Q: What does Stillinger-Weber (force field) give for trigonal Zn₂HgS₃ [P3m1, No. 156]?
A: The lowest optical-branch frequency at the BZ center (negative for an imaginary mode) is 33.26 1/cm.

Task: estimate the PBE+U result for trigonal V₃MgSr₅O₁₂ [P31m, No. 157].
Answer: mean atomic volume 13.6 Å^3/atom

Q: What does DFT (r2SCAN) give for full-Heusler Ni₂MnGe (under uniaxial strain of +3% in the [001] direction)?
A: The net magnetic moment μ is 1.06 μB per atom.

Q: What does PET-OMAD-S (machine-learned potential) give for hexagonal Sc₂Lu₂Si₃ [P6̄m2, No. 187]?
A: The ΔEf is -0.34 eV atom⁻¹.

Task: estimate the DFT-PBE result for PtAl2 [Fm-3m] (on the lattice of PtIn2) (remark: without LO-TO splitting).
Answer: highest-frequency Γ mode without LO–TO splitting 156 1/cm

Task: estimate the DFT-PBEsol result for monoclinic InCu₂Co [P2/m, No. 10] (using the CoCu₂Al cell parameters).
Answer: density of states within about 0.2 eV of the Fermi energy 0.570 states/eV per atom, Fermi velocity averaged over the Fermi surface 3.937 10⁵ m/s and maximum atom-resolved spin moment 0.000 μ_B

Task: estimate the hybrid DFT (HSE06) result for Li2PbTeO6 [R3].
Answer: calculated Eg (direct) 2.232 eV

Q: What does DFT-PBE give for tetragonal NbTiSr₂O₆ [P4/mmm, No. 123] (under biaxial strain of -3% in the (001) plane, other dimensions fixed)?
A: The density of states within about 0.2 eV of the Fermi energy is 0.186 states/eV per atom, the E_strain is 34.42 meV per atom and the mean biaxial stress (tension positive) is -15.32 GPa.